DFT results

G0W0 with the Wannier-Mott model (from r2SCAN) gives In2SrP2 in P6_3/mmc (remark: with the binding by the Wannier-Mott model) a calculated Eg^opt (G0W0+BSE) of 1.11 eV and a G0W0-BSE energy of the first direct exciton of 1.11 eV. r2SCAN+rVV10 gives GaSr2 in C2/m a magnetization M of 0.00 μB/atom. r2SCAN+rVV10 predicts that Ag2GeTe3 in Imm2 (remark: another defect is cheaper) has a lowest antisite pair formation energy of 0.91 eV. r2SCAN+rVV10 predicts that Cd3CaSe4 in P-43m has a bulk modulus of 48 GPa. r²SCAN gives the (112) facet of Pt3Pd in I4/mmm an E_surf of 1.66 J/m². r²SCAN gives Si2Se in Cmcm a formation energy from the elements of -0.20 eV/atom. r2SCAN+rVV10 predicts that AgNaTe in Pnma has a formation energy from the elements of -0.64 eV/atom. band alignment (HSE06, as a correction to r2SCAN+rVV10) gives the (010) facet of AlCuTeSe in Cc a lowest carrier injection barrier from CdTe calculated with the HSE06 hybrid functional of 0.01 eV, a HSE06 hole injection barrier from CdTe at the lowest-energy surface of 0.01 eV and a ΔEc relative to CdTe (HSE06, most stable surface) of 0.64 eV. r²SCAN predicts that K2Cd(SeO4)2·2H2O in P-1 has a shear elastic modulus of 14 GPa and an E of 38 GPa. r2SCAN+rVV10 predicts that GaAs in I4/mmm has a crystal density of 6.12 g/cc, an energy relative to competing phases of 440 meV atom⁻¹, a cohesive energy (E_coh) of 3.05 eV/atom and a N(EF) of 0.38 per eV per atom. When GaAs (F-43m) is measured, the density is 5.32 g/cm³ (semi-insulating) and the cohesive energy is 156 kcal/mol (four-coordinate structure). HSE06, as a correction to r2SCAN+rVV10 gives the (11-20) surface of LiNbO3-type ZnSnO3 in R3c a HSE06-calculated ionization energy (IE) of 8.65 eV and a hybrid-functional (HSE06) electron affinity at the most stable facet of 5.47 eV. r²SCAN gives a dilute Bi solute in Hf4BN3 in Pm-3m a dissolution energy of bismuth of 6.45 eV, a solution enthalpy ΔH_sol of Bi at the solid solubility limit of 6.59 eV and a Bi-induced volume change per dopant atom of 10.0 Å^3. vdW-DF-cx predicts that Sb4P3O16S in Cm (remark: the magnetic order is undecided) has a maximum local magnetic moment of 0.15 Bohr magnetons and a magnetization of 0.03 T. HSE06 predicts that RhBiSe in P2_13 has a calculated smallest valence-to-conduction band separation at the same k-point of 1.02 eV and a calculated band gap including spin-orbit coupling of 0.55 eV. r²SCAN predicts that SnZnAsP in I2_12_12_1 has a shear elastic modulus of 39 GPa and an E of 99 GPa. r²SCAN gives Bi2SmO4Cl in P4/mmm a bulk modulus of 75 GPa.